Within DFT (r2SCAN), V$_{6}$Pt$_{7}$ (space group R$\bar{3}$m, #166) (remark: doubtful) is found to have a total magnetic moment per atom of 0.28 Bohr magnetons per atom.
Within vdW-DF-C09, Pt3Ni (space group P4/mmm) (+1.6% uniaxial strain along [001]) is found to have a total magnetic moment per atom of 0.32 Bohr magnetons per atom.
Within hybrid DFT (HSE06), GdCoPb5 (space group P4/mmm) (-1% biaxial strain in the (001) plane) is found to have a total magnetic moment per atom of 1.28 Bohr magnetons per atom.
Within optB88-vdW, Cs4IrS4 (space group C2/m) (remark: not the ground state) is found to have a total magnetic moment per atom of 0.34 Bohr magnetons per atom.
Within DFT (r2SCAN), Sr$_{2}$RuFeSe$_{6}$ (space group C2/m, #12) (remark: not the ground state) is found to have a total magnetic moment per atom of 0.40 Bohr magnetons per atom.
Ag$_{2}$MoBr$_{6}$ (space group R$\bar{3}$, #148) (uniaxial [11$\bar{2}$0] strain of +1%) was studied in hybrid DFT (HSE06), where its total magnetic moment per atom equals 0.22 Bohr magnetons per atom.
Mn3Fe2Co2 (space group Fmmm) was studied in DFT (PBEsol), where its total magnetic moment per atom equals 1.49 Bohr magnetons per atom.
Within DFT (PBEsol), Co2NiIn3 (space group I4/mmm) (I4/mmm order with 56% unlike pairs) is found to have a total magnetic moment per atom of 0.22 Bohr magnetons per atom.
K$_{2}$MnS$_{2}$ (space group Ibam, #72) (uniaxial [100] strain of -0.75%) was studied in DFT (PBEsol), where its total magnetic moment per atom equals 1.00 Bohr magnetons per atom.
Within DFT (PBEsol), Nd$_{3}$FeSn (space group Pm$\bar{3}$m, #221) (remark: doubtful) is found to have a total magnetic moment per atom of 1.92 Bohr magnetons per atom.
CoPt$_{2}$Cu$_{2}$Al (space group Fmm2, #42) (under an applied pressure of 12 GPa) was studied in DFT (r2SCAN) (remark: doubtful: the cells may be in different spin or electronic states, so their differences needn't come from the stated change), where its total magnetic moment per atom equals 0.30 Bohr magnetons per atom.
Within DFT (r2SCAN), MnCoPd$_{2}$Ni$_{2}$ (space group P2/m, #10) (uniaxial [010] strain of -0.75%) is found to have a total magnetic moment per atom of 1.30 Bohr magnetons per atom.
Within DFT (PBEsol), K2MnF4 (space group Fmmm) is found to have a total magnetic moment per atom of 0.00 Bohr magnetons per atom.
CuSO$_{4}$ (space group I$\bar{4}$, #82) (lattice fixed to that of AgSO$_{4}$) was studied in rMS-RPBEl (remark: doubtful: it relaxed to a cell whose proportions differ from the given one's by over 8%), where its total magnetic moment per atom equals 0.17 Bohr magnetons per atom.
RbSmO2 (space group R-3m) (+1.5% uniaxial strain along [0001]) was studied in vdW-DF2, where its total magnetic moment per atom equals 1.25 Bohr magnetons per atom.
Within DFT (r2SCAN), Sr$_{4}$CoVO$_{8}$ (space group Pmmn, #59) is found to have a total magnetic moment per atom of 0.21 Bohr magnetons per atom.